trigonal La6Ge3Se14 [P3, trigonal] was studied in r²SCAN+rVV10, where its in-plane electron effective mass m*_ab equals 2.7 m_e and its c-axis electron effective mass equals 0.56 m_e.
tetragonal Rb2TlTaSe4 (rubidium thallium tantalum selenide) [I-42m, tetragonal] was studied in r²SCAN+rVV10, where its in-plane electron effective mass m*_ab equals 1.3 m_e and its c-axis electron effective mass equals 0.82 m_e.
Within r²SCAN, C-type AlP3O9 is found to have an electron effective mass along [010] of 0.52 m_e, a m_e*[100] of 0.53 m_e and an electron effective mass perpendicular to the ab plane of 0.54 m_e.
Within r²SCAN+U, CaCoRuO6 [P312] is found to have an in-plane electron effective mass m*_ab of 3.1 m_e and a c-axis electron effective mass of 12 m_e.